Calculated properties

Calculations on the (10-14) surface of ThZrN2 (R-3m) with PET-MAD (on structures that it relaxed, not DFT) yield a barrier to splitting gaseous CH4 by a learned potential, which relaxed the structures of 0.59 eV and a barrier to splitting adsorbed CH4 by a learned potential, which relaxed the structures of 0.94 eV.